First-principles data

At the r²SCAN level, Lu2Ru3Zn (P63/mmc, no. 194) (spin polarization neglected) shows an atomic volume of 17 Å^3/atom.
At the r²SCAN level, BaCo2(PO4)2 (P-3, no. 147) shows a mass per unit volume of 3.71 g cm⁻³, a formation energy with respect to competing phases of 27 meV atom⁻¹ and a cohesion energy of 5.47 eV atom⁻¹.
According to TASK, elpasolite Rb2KScF6 has a theoretical TASK band gap indirectness (E_dir − Eg) of 0.00 eV.
When BiVO4 (C2/c) is measured, the bulk modulus is 150 GPa. According to r2SCAN+U, tetragonal scheelite bismuth vanadate has a K0 of 139 GPa.
At the PBEsol+DMFT at 600 K with U = 5 eV level, ZrMoBr2Cl6 (P2, no. 3) (u: 5.0, double counting: following, kelvin: 600) shows a magnetic-ion contribution to the states at the poorer edge of the DMFT gap (0 if there is no gap or a wide band sets it) of 0.0 %.
At the r²SCAN level, HfZr2Ir3Sb3 (P3m1, no. 156) shows a theoretical E_gap of 1.7 eV.
According to r2SCAN+U, RbCo2F6 (P21/m, no. 11) has a net magnetic moment μ of 0.1 μB/atom.
At the r2SCANh level, manganese chromate (MnCrO4) (P2/c, no. 13) shows a theoretical smallest direct gap of 1.50 eV and a mass per unit volume of 5.21 g cm⁻³.
At the r2SCAN+rVV10 level, MgThSe3 (Pnma, no. 62) shows an enthalpy of formation of -1.8 eV atom⁻¹.
At the r2SCAN+U level, Bi2NiFeO6 (Pc, no. 7) shows an atomic volume of 12 Å^3/atom.
When PbO (P4/nmm) is measured, the band gap is 1.9 eV (litharge (α, tetragonal)). At the DD-RSH-CAM with spin-orbit coupling level, α-lead(II) oxide shows a theoretical E_gap of 2.0 eV.
At the r²SCAN level, CoNi4B5 (Cmcm, no. 63) shows an enthalpy of formation of -0.3 eV atom⁻¹.
At the PBE level, Ca2PtSi (Cmcm, no. 63) shows a theoretical E_gap of 0.0 eV.
At the PBE level, MoCo2B4 (Immm) shows an enthalpy of formation of -0.4 eV atom⁻¹.
At the r2SCAN+U level, FeNF3 (R-3m) shows a net magnetic moment μ of 0.0 μB/atom.
At the PBE level, Sc2MgSi2 (P4/mbm, no. 127) shows a mass per unit volume of 3.03 g cm⁻³, a cohesion energy of 4.44 eV atom⁻¹ and a total density of states (TDOS) at EF of 0.36 per eV per atom.